First-principles data

Zr$_{3}$GeP (Cm), Cm site ordering, fraction of unlike pairs = 50% by r²SCAN -> density 6.202 g/cm³, mean distance to the nearest neighbour 2.561 Å, lattice constant a 7.424 Å, lattice constant b 18.87 Å, lattice constant c 6.064 Å, β of the conventional cell 107.9 °
MgReF$_{6}$ (R$\bar{3}$), at 10 GPa by TASK -> largest spin moment on one atom 2.808 μB
Hf$_{5}$Sb$_{4}$ (I4/m) by MACE-MPA-0 (machine-learned potential) -> elastic constant C44 36.01 GPa, Poisson's ratio (Hill average) 0.231, longitudinal speed of sound in a polycrystal 2.876 km/s, transverse speed of sound in a polycrystal 1.701 km/s, elastic Debye temperature 191.4 K
GaIn$_{3}$N$_{2}$Sb$_{2}$ (Pm), uniaxial strain ε = +2.4% along [001] by WC -> calculated band gap 0.00 eV